DFT results

With r2SCAN, we obtain for ZrGeO4 in I41/a an ε(0) of 17.

Calculations on Bi4Pd3La3 in I-43d with r2SCAN+rVV10 yield a magnetic moment per atom of 0.0 μ_B/atom.

Calculations on UBaP2 in R-3m with r2SCAN yield a volumetric mass density of 6.40 g/cm^3, an energy above the convex hull of competing phases of -7 meV atom⁻¹, an atomization energy per atom of 4.87 eV atom⁻¹ and a total DOS at the Fermi energy of 0.62 per eV per atom.

With r2SCAN+rVV10, we obtain for KSc3O5 in P21/m an E_form of -3.5 eV atom⁻¹.

With r2SCAN+rVV10, we obtain for WGa2N4 in R-3 a shear modulus of 54 GPa and a modulus of elasticity in tension of 147 GPa.

Calculations on Fe2P2O7 in P-1 with r2SCAN+U yield a magnetic moment per atom of 0.0 μ_B/atom.

Calculations on the (0001) facet of Mo3Ga3TlO11 in P63mc with r2SCAN (remark: may be polar) yield a specific surface energy of 1.2 J/m^2.

With r2SCAN+rVV10, we obtain for LaSI in Pmmn (spin-unpolarized) a volumetric mass density of 4.25 g/cm^3 and an atomization energy per atom of 5.06 eV atom⁻¹. Measurements on LaSI (orthorhombic, Pbca) find a density of 5.18 g/cm³ (X-ray density).

Calculations on the (101) surface of orthorhombic TiNiSi in Pnma (slab: large) with the study of adsorption in BEEF-vdW (on RPBE's structures) yield a σ_BEEF-vdW(ΔE_ads(H)) of 0.06 eV.

Calculations on KNa3Ga4Te8 in P422 with HSE06 yield a computed fundamental gap including spin–orbit effects of 0.85 eV.

Calculations on LiNaGe2N2 in P63/mmc with r2SCAN+rVV10 yield a compression modulus of 86 GPa.

With r2SCAN, we obtain for the (011) facet of Cu3YGd12O24 in P-1 (remark: may be polar) a specific surface energy of 1.1 J/m^2.